Calculated properties

| crystal | symmetry | system | theory | remark | density of states within about 0.2 eV of the Fermi level [states/eV per atom] |
|---|---|---|---|---|---|
| TaNbC2 | P-6m2 | (11-20) surface, 9.1 Å film | r2SCAN | - | 0.489 |
| monoclinic HfTiSe2Te2 | No. 10 | two-dimensional (2D) nanosheet, 1 layer thick | LDA | - | 0.297 |
| orthorhombic TiMo2 | No. 69 | (001) face, thickness t = 13.1 Å | PBE | - | 1.036 |
| tetragonal indium bismuthide | No. 129 | (001) face, thickness t = 14.6 Å | PW91 | doubtful | 0.330 |